DFT results

crystal, space group, system, theory, result
cubic NiMg, Pm-3m, "point defect Pt_Ni, 1 out of 16", SevenNet-0 (machine-learned potential), substitution energy -1.75 eV
(0 1 0)-oriented orthorhombic NbW surface, Cmmm, 13.5 Å thick, PBEsol, surface energy 2.92 J/m2
rhombohedral TlGaSeTe, R3m, "2D sheet, 1 monolayer", PBE+D3(BJ), cleavage energy 0.38 J/m2
(0 1 0)-oriented orthorhombic Si2N2O surface, Cmc21, 8.3 Å thick, PBEsol, electron affinity 3.60 eV